Calculated properties

BaSrZrPbO6 in P42/mmc | MACE-MPA-0 (machine-learned potential) | G_VRH: 68.42 GPa | aggregate Young's modulus Y (VRH): 174.2 GPa | stiffness matrix element C11: 217.5 GPa | stiffness matrix element C12: 97.60 GPa | stiffness matrix element C13: 69.27 GPa | stiffness matrix element C33: 245.2 GPa
ordered Cd0.4Hg0.2Zn0.4S in R3m | Stillinger-Weber (force field) | G_VRH: 35.19 GPa | aggregate Young's modulus Y (VRH): 91.77 GPa | stiffness matrix element C11: 132.5 GPa | stiffness matrix element C12: 52.97 GPa | stiffness matrix element C13: 50.26 GPa | stiffness matrix element C33: 130.5 GPa
YSc4N5 in C2/m | DFT (PBEsol) | G_VRH: 153.9 GPa | aggregate Young's modulus Y (VRH): 368.4 GPa
PdNi3 in Pmmm | MEAM (force field) | G_VRH: 75.44 GPa | aggregate Young's modulus Y (VRH): 199.5 GPa | Poisson's ratio (Voigt–Reuss–Hill average): 0.322 | polycrystalline longitudinal sound velocity: 5.437 km/s | isotropic aggregate VS: 2.784 km/s | θD from elastic constants: 405.0 K
Al5Cu4Ni in C2/m | SevenNet-0 (machine-learned potential) | G_VRH: 29.98 GPa | aggregate Young's modulus Y (VRH): 82.42 GPa | frequency of the highest optical mode at Γ in the computed cell: 347.3 cm^-1 | mixing energy relative to AlCu and AlNi in the C2/m structure: -13.45 meV/atom | Poisson's ratio (Voigt–Reuss–Hill average): 0.374 | polycrystalline longitudinal sound velocity: 5.252 km/s
Hf5C2N3 in R-3m | PET-OMAD-S (machine-learned potential) | G_VRH: 166.6 GPa | aggregate Young's modulus Y (VRH): 408.6 GPa | stiffness matrix element C11: 462.3 GPa | stiffness matrix element C12: 130.4 GPa | stiffness matrix element C13: 156.8 GPa | stiffness matrix element C33: 428.0 GPa
Sn5Pb3S2Se2Te4 in P1 | MACE-MPA-0 (machine-learned potential) | G_VRH: 14.81 GPa | aggregate Young's modulus Y (VRH): 38.16 GPa | frequency of the highest optical mode at Γ in the computed cell: 167.8 cm^-1 | mixing energy relative to Pb4SSeTe2 and Sn4SSeTe2 in the C2/m structure: 1.828 meV/atom | Poisson's ratio (Voigt–Reuss–Hill average): 0.288 | polycrystalline longitudinal sound velocity: 2.761 km/s
ordered Mg0.75Zn0.25O in Pm-3m | rigid-ion Morse (force field) | G_VRH: 103.5 GPa | aggregate Young's modulus Y (VRH): 258.7 GPa | mixing energy relative to MgO and ZnO in the Fm-3m structure: 2.530 meV/atom | Poisson's ratio (Voigt–Reuss–Hill average): 0.251 | polycrystalline longitudinal sound velocity: 8.345 km/s | isotropic aggregate VS: 4.815 km/s
monteponite (cadmium monoxide) | r2SCAN meta-GGA | G_VRH: 53.47 GPa | aggregate Young's modulus Y (VRH): 143.3 GPa | stiffness matrix element C11: 222.3 GPa | stiffness matrix element C12: 112.8 GPa | stiffness matrix element C44: 52.61 GPa | Poisson's ratio (Voigt–Reuss–Hill average): 0.340
Na3Sc3Ag6As4P2 in P321 | PET-MAD-S 1.6 (machine-learned potential) | G_VRH: 31.27 GPa | aggregate Young's modulus Y (VRH): 80.36 GPa | frequency of the highest optical mode at Γ in the computed cell: 268.4 cm^-1 | mixing energy relative to NaScAg2As2 and NaScAg2P2 in the P-62m structure: -0.204 meV/atom | Poisson's ratio (Voigt–Reuss–Hill average): 0.285 | polycrystalline longitudinal sound velocity: 4.235 km/s
W2MoSi6 in C222 | PET-MAD-S 1.6 (machine-learned potential) | G_VRH: 148.4 GPa | aggregate Young's modulus Y (VRH): 357.1 GPa
Co2Ni2Cu in Immm | MACE-MPA-0 (machine-learned potential) | G_VRH: 91.75 GPa | aggregate Young's modulus Y (VRH): 236.7 GPa
Sc3In2GaN6 in C2 | PET-OMat-S+D3(BJ) (machine-learned potential) | G_VRH: 111.8 GPa | aggregate Young's modulus Y (VRH): 280.8 GPa | frequency of the highest optical mode at Γ in the computed cell: 604.6 cm^-1 | mixing energy relative to ScInN2 and ScGaN2 in the C2 structure: 12.58 meV/atom | Poisson's ratio (Voigt–Reuss–Hill average): 0.255 | polycrystalline longitudinal sound velocity: 7.380 km/s
NaAgN2O4 in Cm | DFT (PBE) | G_VRH: 6.97 GPa | aggregate Young's modulus Y (VRH): 17.90 GPa | Poisson's ratio (Voigt–Reuss–Hill average): 0.284
SnPb3Te4 in Pm-3m | MACE-MPA-0 (machine-learned potential) | G_VRH: 20.55 GPa | aggregate Young's modulus Y (VRH): 52.33 GPa | frequency of the highest optical mode at Γ in the computed cell: 71.94 cm^-1 | Poisson's ratio (Voigt–Reuss–Hill average): 0.273 | polycrystalline longitudinal sound velocity: 2.969 km/s | isotropic aggregate VS: 1.659 km/s
BiSb3Se2S4 in Cm | PET-OMAD-S+D3(BJ) (machine-learned potential) | G_VRH: 22.49 GPa | aggregate Young's modulus Y (VRH): 58.19 GPa | frequency of the highest optical mode at Γ in the computed cell: 263.3 cm^-1 | Poisson's ratio (Voigt–Reuss–Hill average): 0.294